First-principles data

We ran r2SCAN+rVV10 on the reaction SiMe3(OMe) → SiMe3* + OMe* (with further changes of bonds; SiMe3(OMe) = methoxytrimethylsilane) on amorphous HfO2 with 6.7 OH per nm² (1.19 nm² cell) (remark: this method missed its lab check on barriers; a lower path may exist; one patch of a glass that a learned potential made) and found that its ΔE‡ (from the adsorbed state) is 1.29 eV and its ETS relative to the separated reactants is 0.01 eV.
We ran r2SCAN-D4/SMD//B3LYP-D4 on the Si-O bond-breaking reaction between H2O and Si(OCH₂CH₃)₃-OCH₂CH₃ in liquid water (3 further explicit waters, in pure water, associative path) (remark: this method missed its lab check; the change with temperature is unreliable) and found that its log10 of the per-bond transition state theory rate in s⁻¹ at 80 °C in pure H2O is -1.7 and its log10 of the per-bond transition state theory rate in s⁻¹ at 160 °C in pure H2O is -0.9.
When the gas-phase dissociative ionization e⁻ + TaF5 → TaF4 + F⁺ + 2 e⁻ is calculated with ωB97M-V//ωB97X-D3(BJ) (remark: not checked against measurements), the Eth (thermochemical, 0 K) is 23.40 eV.
When an N atom (bonded to 2 C and Si, and to Si of the surface; one of 2 alike) of intact adsorbed SiMe2(NMe2)2 on clean CoSi₂(111) surface with Si–Co–Si trilayer termination (coverage 0.91 per nm²) is calculated with RPBE ΔSCF on r2SCAN+rVV10 geometries (remark: its lab check passed, but had no case like this), the N 1s core-level binding energy relative to EF (calibrated against one experimental peak) is 400.08 eV.
When O interstitial migration in orthorhombic rhodium monosilicide [Pnma, No. 62] is calculated with RPBE on rescaled r2SCAN geometries (remark: not checked against measurements), the diffusion barrier along [010] without ZPE correction is 0.12 eV and the ZPE-corrected migration barrier in the [010] direction (ZPE from r2SCAN) is 0.10 eV.
We ran optB88-vdW//rev-vdW-DF2 on decomposition of surface-bound SiHOC(CH₃)(CHC(CH₃)(O)) to adsorbed acetylacetonate and adsorbed SiH on molybdenum (111) (acac: acetylacetonate) (remark: not checked against measurements) and found that its ΔEr (each adsorbed species calculated separately) is -0.52 eV.
We ran transition-state theory on HSE06-D3(BJ)//r2SCAN+rVV10 on benzenethiol adsorbed on amorphous SiO2 with 4.1 OH per nm² (1.45 nm² cell, gas at 10 Pa) (remark: not checked against measurements; one patch of a glass that a learned potential made; the slab has a lower form) and found that its lg θeq for molecular adsorption at 250 °C, with no reactions considered is -3.5.
We ran r2SCAN+rVV10 on a free-standing (111) film of 5 cation layers cut from polar orthorhombic (Pca21) Hf0.5Zr0.5O2 (polar axis c, Hf and Zr in alternate planes, 1×2 cell, with 1 × (O²⁻ added on the positive face and O²⁻ taken off on the negative face) per 91 Å² cell) (remark: not checked against measurements; the k-mesh can miss a band edge) and found that its IE (positive polar face) is 7.02 eV, its IP (P⁻ surface) is 6.77 eV, its electron affinity χ of the positively poled surface is 2.82 eV, its electron affinity of the negative polar surface is 2.56 eV and its calculated E_gap (counting any surface states) is 4.2 eV.
We ran PBEsol (partly with r2SCAN force constants) + T-matrix and Boltzmann transport on a substitutional N atom in cubic carbon [Fd-3m, No. 227] (neutral, 1 unpaired electron, 1e20 defects/cm³) (remark: the same calculation in r2SCAN missed its lab check; leaves out scattering by the defect's spin or reorientation; from a small supercell, whose images affect the defect strongly) and found that its κph at T = 200 K is 2370 W/(m·K), its κph at T = 400 K is 835 W/(m·K) and its κph at T = 600 K is 612 W/(m·K).
When adsorbed Al(CH₃)₂Cl on Ni(111) is calculated with optB88-vdW//rev-vdW-DF2 (remark: the same calculation in rev-vdW-DF2 missed its lab check on binding energies; a bond is so stretched that an adsorbate may be little more than its pieces; a pose with a barely broken bond is lower; some starts fell apart, so it may be short-lived), the adsorption Gibbs free energy ΔG_ads(T, p) at T = 200 °C and p = 10 Pa, harmonic approximation is -0.16 eV, the adsorption Gibbs free energy ΔG_ads(T, p) at T = 300 °C and p = 10 Pa, harmonic approximation is 0.11 eV and the adsorption Gibbs free energy ΔG_ads(T, p) at T = 400 °C and p = 10 Pa, harmonic approximation is 0.37 eV.
When the reaction Al(CH2CHCH2)I* → Al(CH2CHCH2)* + I* on Al/Ni-terminated NiAl(110) is calculated with optB88-vdW//rev-vdW-DF2 (remark: the same calculation in rev-vdW-DF2 missed its lab check; only an estimate, as no saddle converged), the activation barrier relative to the adsorbed reactant is 0.12 eV.
When interstitial H₂ in a-InGaZnO with In:Ga:Zn = 4:2:3 (mean over sites beside voids, Fermi level at the conduction band minimum, against H2 gas) is calculated with HISS (remark: a learned potential made the glass; not checked against measurements), the E_f(intact H₂, q = 0) is 0.23 eV.